Simulation summary

cyclo[C(CH2CH3)CH2CH2CH2CH2]* + * → cyclo[C(CH2CH3)CH2CH2CH2CH]* + H* on CoAl(110) (Al/Co-terminated)
functional: r²SCAN+rVV10//rev-vdW-DF2
remark: not checked against measurements; the slab's lower magnetic state isn't used
surface reaction energy ΔE, each adsorbate in its own cell: -1.11 eV

conversion of adsorbed CH3C(CH2)(CH3)NH2 and adsorbed oxygen into adsorbed CH3C(CH)(CH3)NH2 and adsorbed OH on Mo(110)
functional: r²SCAN+rVV10//rev-vdW-DF2
remark: not checked against measurements
surface reaction energy ΔE, each adsorbate in its own cell: 0.46 eV

bare Cu(111), reaction EtI → I* + C2H5* (EtI = iodoethane), 0.88 nm² cell
functional: rev-vdW-DF2//r²SCAN+rVV10
remark: not checked against measurements
ΔE_rxn (separated reactants → adsorbed products): -1.29 eV

porous organosilicate glass (SiCOH) with two methyl groups to three Si (modelled as Si27C18O45H54), reaction Si-CH3 + NH3 → Si-NH2 + CH4 of one molecule with one Si-CH3 bond, at one 1.84 Å bond picked as typical, with the attacked Si bonded to 3 O and 1 C, and the leaving C to 3 H and 1 Si at angles of 109°, 111° and 112° to the bond
functional: rev-vdW-DF2 on r²SCAN+rVV10 geometries
remark: the same calculation in r2SCAN+rVV10 missed its lab check on reaction energies; the glass is a bond-switching model
net reaction energy (zero at infinitely separated molecule and glass, byproduct evolved as free gas, exothermic negative): -0.60 eV

the reaction Rh(CH3C(O)CHC(CH2)O)(CO)2* → Rh(CO)2* + CH3C(O)CHC(CH2)O* on Rh(211)
functional: RPBE//rev-vdW-DF2
remark: this method puts whole depositions too far uphill
surface reaction energy ΔE, each adsorbate in its own cell: -0.37 eV

elementary step SiH2Cl2* + * → SiH2Cl* + Cl* on TaSi2(10-12) with Si termination
functional: RPBE//rev-vdW-DF2
remark: not checked against measurements
surface reaction energy ΔE, each adsorbate in its own cell: -0.50 eV

*Al(C2H5)2 + *RuCl2(CO)3 → *Al(C2H5)2Cl + *RuCl(CO)3 on Al-terminated RuAl(100)
functional: rev-vdW-DF2
remark: this method puts whole depositions too far uphill
surface reaction energy ΔE, each adsorbate in its own cell: -1.32 eV

amorphous SiO2 surface bearing 4.1 OH groups per nm², reaction PH2(tBu) → C4H10P* + H* (by P-H scission, with the H going to the surface's O, opening one of the surface's Si-O bonds; PH2(tBu) = (tert-butyl)phosphine), 1.45 nm² of surface per supercell
functional: HSE06-D3(BJ)//r²SCAN+rVV10
remark: not checked against measurements; one patch of a glass that a learned potential made; the slab has a lower form
ΔE_rxn (separated reactants → adsorbed products): 0.33 eV

conversion of adsorbed BH3 and adsorbed fluorine into adsorbed BH2 and adsorbed HF on Ir(111)
functional: r²SCAN+rVV10//rev-vdW-DF2
remark: not checked against measurements
surface reaction energy ΔE, each adsorbate in its own cell: 0.21 eV

CNH(a) → NH(a) + C(a) on TiAl(110) (γ phase, Al-terminated)
functional: rev-vdW-DF2
remark: not checked against measurements
surface reaction energy ΔE, each adsorbate in its own cell: -0.99 eV

otherwise clean Si0.5Ge0.5(001)-2×1, strained to the lattice of Si (−2.0%), reaction Cl* + H* → HCl(g) (recombinative desorption) at neighbouring atoms of two dimers in one row (Si-Cl and Ge-H), 2.36 nm² cell
functional: HSE06-D3(BJ)//r²SCAN+rVV10
remark: not checked against measurements; one random arrangement of the alloy
reaction energy ΔEr to the isolated products: 2.10 eV
reaction energy to the adsorbed products, before desorption: 1.66 eV
energy of desorption of the gaseous product: 0.44 eV

reaction RuCp2* + H* → Ru(Cp)* + CpH* on Ru(10-15)
functional: rev-vdW-DF2
remark: this method puts whole depositions too far uphill
surface reaction energy ΔE, each adsorbate in its own cell: -1.29 eV

BPSG oxide with atomic ratios B/Si = 3/14 and P/Si = 2/14 (simulation cell Si28B6P4O75), reaction P-O + H2O → P-OH + H-O of one molecule with one P-O bond, minimum from a search over such bonds
functional: r²SCAN+rVV10
remark: this method missed its lab check on reaction energies; the glass is a bond-switching model
energy of reaction from the separated gas molecule and glass, negative when energetically favored: -0.76 eV

MoO(H2O)N_ads → MoON_ads + H2O_ads on Mo2N(001) (β phase, Mo/N surface termination)
functional: RPBE//rev-vdW-DF2
remark: this method puts whole depositions too far uphill
surface reaction energy ΔE, each adsorbate in its own cell: 0.24 eV

C–C bond scission (C2* → 2 C*) on the Co–Si-terminated (100) surface of CoSi
functional: RPBE//rev-vdW-DF2
remark: not checked against measurements; the surface itself rearranges
surface reaction energy ΔE, each adsorbate in its own cell: 1.65 eV

otherwise clean Si(001)-2×1, reaction Ge2H5* → GeH2* + GeH3* (decomposition of an adsorbed fragment; the group's GeH3 moves to a surface Si atom that is bonded to its site, and its Ge atom bonds to a surface Si atom that is bonded to its site) at neighbouring atoms of two dimers in one row (Si-Ge2H5 and Si-H), 2.36 nm² cell
functional: HSE06-D3(BJ)//r²SCAN+rVV10
remark: not checked against measurements; a state with two lone dangling bonds may have a lower, spin-polarized form
reaction energy ΔE: -0.22 eV